DFT results

A Nb_Si center in 4H-silicon carbide in #186 (lowest-energy structure taken separately for each charge) was studied in r2SCAN (remark: not checked against measurements), where its V_rel (q = -1, EF = VBM) equals 9.8 Å^3, its relaxation volume in charge state -1 with the Fermi level at the conduction band minimum equals 9.4 Å^3, its linear strain dependence of the formation energy under in-plane biaxial tension on (001), defect charge -1, Fermi level pinned at the valence band edge equals -302 meV/% and its slope of defect formation energy vs. tensile strain, uniaxial stress along [100], charge -1, Fermi level at the valence band edge equals -121 meV/%.

Within DD-r2SCAN, C on N's site next to S on N's site in BN in F-43m (in its lowest form at each charge) (remark: not checked against measurements) is found to have a V_rel (q = +1, EF = VBM) of 11.0 Å^3, a relaxation volume in charge state +1 with the Fermi level at the conduction band minimum of 11.6 Å^3, a lowest (most negative or least positive) strain derivative of the formation energy among defect orientations, (001) biaxial tension, charge state +1, Fermi level at the valence band maximum of -472 meV/%, a maximum dE_f/dε over defect orientations for biaxial tensile strain in the (001) plane, q = +1, EF at the VBM of -384 meV/%, a strain derivative of the defect formation energy for uniaxial stress along [110] (tensile strain positive), charge state +1, EF at the VBM, minimum over defect orientations of -239 meV/% and an upper limit over orientations of the formation energy vs. tensile strain slope, uniaxial stress along [110], charge +1, Fermi energy at the valence band edge of -148 meV/%.

B on Al's site next to S on N's site in wurtzite AlN in P63mc (in its lowest form at each charge) was studied in DD-r2SCAN (remark: not checked against measurements), where its V_rel (q = +1, EF = VBM) equals 2.2 Å^3, its relaxation volume in charge state +1 with the Fermi level at the conduction band minimum equals 9.2 Å^3, its linear strain dependence of the formation energy under in-plane biaxial tension on (001), defect charge +1, Fermi level pinned at the valence band edge equals 43 meV/%, its strain derivative of the defect formation energy for uniaxial stress along [100] (tensile strain positive), charge state +1, EF at the VBM, minimum over defect orientations equals -5 meV/% and its upper limit over orientations of the formation energy vs. tensile strain slope, uniaxial stress along [100], charge +1, Fermi energy at the valence band edge equals 56 meV/%.

Within r2SCAN, N_O–Ca_Ga in beta-gallium oxide (lowest-energy structure taken separately for each charge) (remark: not checked against measurements) is found to have a V_rel (q = +3, EF = VBM) of 18.8 Å^3 and a relaxation volume in charge state +3 with the Fermi level at the conduction band minimum of 40.5 Å^3.